According to r2SCAN+rVV10, Ca5SnSe6 (C2/m) has a max. phonon frequency of 259 cm-1, a highest LO phonon frequency at Γ of 259 cm-1, a phonon band centre of 142 cm-1, a Debye temperature from the mean phonon frequency of 273 K, a width of the largest phonon bandgap of 0 cm-1 and a zero-point energy of 26.4 meV per atom.
At the r2SCAN meta-GGA level, A15 Nb₃Te (absolute temperature 600 K) shows a median free path ℓ of the phonons that carry heat of 15 nm, a median heat-carrier speed of 2.2 km/s and a median τ of heat-carrying phonons of 7.5 ps.
According to r2SCAN meta-GGA, CaAg₂MgF₆ (P2₁/c) has a nearest-neighbour bond length d(Mg–F) of 1.98 Å, a nearest-neighbour bond length d(Ca–F) of 2.23 Å and a nearest-neighbour bond length d(Ag–F) of 2.40 Å.
According to r2SCAN+SOC, SnTe₂S₆ (C2/m) (remark: The undoped crystal's own electrons and holes change the coefficient by 10 μV/K or more up to 10¹⁸ per cm³ at 600 K and up to 10¹⁹ at 900 K, and the second set's often at heavier doping and lower temperature too. Those values hang on the gap, and on giving electrons and holes the same relaxation time. r2SCAN usually makes a gap too narrow. HSE06 gives these bands a gap of 1.13 eV) has an undoped Seebeck coefficient at 600 K of -336 μV/K and an undoped Seebeck coefficient at 900 K of -188 μV/K.